1. Ca-Mg-Cd compound Ca2MgCd2 (space group P4/mbm): DFT-r2SCAN computed bandgap 0.00 eV
2. KInCl3F (space group P-6): DFT-r2SCAN average volume per atom 30.6 Å^3/atom
3. NiPd2Te6 (nickel palladium telluride) (space group P-3m1): r2SCAN+rVV10 average volume per atom 23.9 Å^3/atom
4. K2ZnSnAs2 (potassium zinc tin arsenide) (space group P3m1): DFT-r2SCAN net spin moment 0.00 μB/atom